Simulation summary

* a-InGaZnO4 (low density, 4.75 g/cc), O atom (bonded to 2 Ga and 2 Zn; 3.78 Å from the defect) at interstitial H (charge +1; as a hydroxyl; nearest metals Ga at 2.4 Å, Ga at 2.6 Å, Zn at 2.7 Å, Zn at 2.9 Å and In at 3.2 Å): r²SCAN (remark: such values missed their lab check; a learned potential made the glass) nuclear quadrupole coupling constant C_Q of ¹⁷O -3.09 MHz, electric field gradient asymmetry parameter 0.20